Simulation summary

PBEsol on HSE06 geometries predicts that an Al_Ga-Nᵢ pair in GaN (charge +2, spin 1/2, about C1 symmetry, nucleus: Ga with 4 N at 1.89 to 2.06 Å, 2.84 Å from the atom with the most spin) (remark: the isotropic part lacks core polarization) has an isotropic ⁶⁹Ga hyperfine coupling a of 117 MHz and an axial ⁶⁹Ga hyperfine coupling b (A∥ = a + 2b) of 25.7 MHz. DD-PBE0 on HSE06 geometries gives a F_O-Va_Ga pair in monoclinic Ga₂O₃ (charge +1, spin 3/2, on the Ga site with 4 O at a mean 1.84 Å and the O site with 3 Ga at a mean 1.91 Å, about Cs symmetry, nucleus: Ga with 6 O at 1.91 to 2.06 Å, 3.42 Å from the atom with the most spin, mean of 2 alike) (remark: the ground state is unsure; the isotropic part lacks core polarization) an isotropic ⁶⁹Ga hyperfine coupling a of -30.5 MHz and an axial ⁶⁹Ga hyperfine coupling b (A∥ = a + 2b) of 0.51 MHz.